We ran r²SCAN on Ca2RhIr2 (space group Immm) and found that its DOS at the Fermi level (SOC included) is 0.46 per eV per atom and its E_coh (SOC) is 4.87 eV per atom.

We ran r²SCAN on Ba4PbF10 (space group I4/mmm) and found that its dNN(Pb–F) is 2.60 angstrom and its dNN(Ba–F) is 2.67 angstrom.

When La12Co2Ir5 (space group C2/m) is calculated with r²SCAN, the volume per atom is 29.0 Å³ per atom.

We ran r2SCAN+rVV10 shifted to the HSE06 gap on C13H9ClCu2N4 (space group P-1) and found that its threshold energy for direct absorption of 1 per micrometer is 2.82 eV, its calculated absorption onset energy minus bandgap is 0.06 eV, its threshold energy for direct absorption of 10 per micrometer is 3.34 eV, its direct optical absorption coefficient α at λ = 589 nm is 0.00 per μm and its photovoltaic efficiency limit of a 0.5 μm film from direct optical transitions is 6.6 %.